First-principles data

With DFT (r2SCAN), we obtain for Cd-substituted GaAlAs2 (P-4m2, 12.5% of the Ga sublattice, dopant concentration 1.4×10²¹ cm⁻³) (ordered alloy, neutral dopants in a periodic supercell, undoped r2SCAN lattice parameters) (remark: not checked against measurements) a mean lattice strain Δa/a on cell relaxation of 0.412 %, a relative change in lattice parameter c on relaxing the cell of 0.396 %, an in-plane lattice strain (⊥ c) on relaxing the cell of 0.421 %, a solute lattice expansion coefficient (linear strain per solute number density) of 3.01 Å3 and a theoretical bandgap shift caused solely by the dopants' lattice strain of -0.039 eV.

Calculations on hexagonal SiC (4H, P6₃mc) with 3.0×10²¹ Cd atoms/cm³ occupying 6.25% of the Si positions (ordered array of neutral impurities on hexagonal (h) sites, 4 nearest-neighbor C, pure host's r2SCAN lattice, local symmetry 3m, spin-orbit coupling neglected) with DFT (r2SCAN) (remark: not checked against measurements; another form is close in energy, and other methods may prefer it) yield a spin magnetic moment per dopant atom of 0.32 μB, a local magnetization on Cd of 0.04 μB and a local magnetic moment on the neighbors of Cd of 0.16 μB.

With DFT (r2SCAN), we obtain for the C–vacancy complex in W (space group Pm-3n, cubic) (the lowest of the inequivalent W sites, C next to 6 W, including the vacancy's formation, C taken from diamond) (remark: not checked against measurements) a dissolution energy neglecting zero-point vibrations of 3.89 eV.

Calculations on Sb-site-doped InSb (F-43m) with 9.0×10²⁰ C atoms per cm³ (6.25% of that sublattice) (neutral dopants in a periodic supercell, lattice constants fixed at the undoped r2SCAN+rVV10 values, without SOC) with LAK on r2SCAN geometries (remark: not checked against measurements; the doped cell's gap is inverted) yield an Ω_cell × rms hole–dopant matrix element Mkk′ for k and k′ 0.68 Å⁻¹ apart at 0.27 eV from the band edge of 91 eV Å³.